First-principles data

[HSE] CdTl2GeS4 (I-42m), (001) surface plane, 16.2 Å thick film: conduction band minimum below the vacuum level = 5.51 eV
[HSE] InPd4Pt2 (C2/m), (110) surface plane, 10.7 Å thick film: calculated band gap = 0.00 eV
[GW (G₀W₀@r²SCAN)] AlIn7P6As2 (R3m): calculated widest gap in the density of states around E_F = 0.943 eV, calculated energy gap between occupied and unoccupied states = 0.943 eV
[r²SCAN] AlAu2 (Fmmm): mean atomic volume = 16.5 Å³ per atom
[GGA-PBEsol] ordered InP0.25As0.75 (R-3m), neutral As monovacancy (site 2 of 2), 32-atom simulation cell (remark: doubtful): density of states N(E) averaged over approximately E_F ± 0.4 eV = 0.406 states/eV per atom
[GGA-PBEsol] RuVMoZr3Si3 (Pm): heat of formation = -0.79 eV per atom
[HISS] Ir4VLa2Si3 (P-4m2): density of states N(E) averaged over approximately E_F ± 0.4 eV = 0.363 states/eV per atom, spin polarization around the Fermi energy = -8.33 %, highest spin magnetic moment among all atomic sites = 1.805 μ_B
[HSE06+BSE] A-type Lu2O3 (P-3m1): index of refraction at 589 nm (excitons included) = 2.126; vs experiment: Lu2O3 (Ia-3): refractive index = 1.9349 (at 589 nm)